{"formula": "V2MoReS8 (vanadium molybdenum rhenium sulfide)", "case": "2D sheet, in-plane uniaxial ε = +1.5%, ⊥ shortest lattice translation", "xc": "PBEsol", "DOS within ~0.2 eV of EF [states/eV per atom]": 0.347}